Within B3LYP-D4/C-PCM, the first transition state in the aqueous cleavage of the In-Sb bond of InCl2(H2O)-SbH2 (a cluster model of InSb) by acid hydrolysis with H3O⁺ (3 further explicit waters, etchant at 1 mol/L, hydrolysis; at this point: 2 H transfers) is found to have a d(In–Sb) for the bond to the leaving group of 2.767 angstrom and a magnitude of the imaginary frequency ν‡ of 480 cm⁻¹.
the first transition state in the aqueous cleavage of the In-Sb bond of In(OH)2(H2O)-SbH2 (a cluster model of InSb) by H3PO4 (3 further explicit waters, etchant at 1 mol/L, a path on which the metal first binds the new group; at this point: In-O forms) was studied in B3LYP-D4/C-PCM, where its d(In–Sb) for the bond to the leaving group equals 2.789 angstrom, its magnitude of the imaginary frequency ν‡ equals 83 cm⁻¹, its incipient In–O bond length equals 2.798 angstrom and its forming bond–leaving group bond angle equals 170 deg.